First-principles data

We ran vdW-DF2 on SbI3 adsorbed on bare Cu(111) (coverage 1.14 per nm², reacted: split into Sb (on Cu) and 3 × I (on Cu), 3 I-Sb bonds opened) and found that its shortest bond length between an Sb atom of the adsorbate and an Cu atom of the surface is 2.60 Å.